a-InGaZnO<sub>4</sub> (low density, 5.24 g/cc), O atom (neighbours Ga at 1.90 Å (which has 4 O), Ga at 1.95 Å (4 O), Zn at 2.11 Å (4 O), In at 2.27 Å (6 O)), melt-quench model no. 6, without defects, 1 eV smearing, energy calibration from the experimental ZnO peak position | r2SCAN with half a core hole (remark: such values missed their lab check; a learned potential made the glass) | onset of the O K-edge absorption (where the cross-section reaches 0.25 Mb): 532.82 eV | centroid of the O K-edge absorption (over 528 to 548 eV): 538.70 eV | peak energy of the O K-edge absorption (the only peak): 536.8 eV
non-crystalline In–Ga–Zn oxide with [In]:[Ga]:[Zn] = 2:1:3, O atom (neighbours Ga at 1.91 Å (which has 5 O), Zn at 2.07 Å (4 O), Zn at 2.08 Å (5 O), In at 2.31 Å (6 O), In at 2.43 Å (6 O)), quenched structure 6 without defects, reorganized into a lower-energy form, spectrum broadened by 1 eV, energy scale aligned using the measured ZnO peak | r2SCAN with half a core hole (remark: such values missed their lab check; a learned potential made the glass) | onset of the O K-edge absorption (where the cross-section reaches 0.25 Mb): 531.67 eV | centroid of the O K-edge absorption (over 528 to 548 eV): 539.09 eV | peak energy of the O K-edge absorption (1st of 3 peaks): 533.2 eV | peak energy of the O K-edge absorption (2nd of 3 peaks): 538.0 eV | peak energy of the O K-edge absorption (3rd of 3 peaks): 540.9 eV